Computed values

CdGaSbSe [R3m], p-type transport by HSE06 + SOC -> Seebeck coefficient at 600 K and a carrier concentration of 1e+18 cm⁻³ 431 μV/K, Seebeck coefficient at 600 K and a carrier concentration of 1e+19 cm⁻³ 244 μV/K, Seebeck coefficient at 600 K and a carrier concentration of 1e+20 cm⁻³ 112 μV/K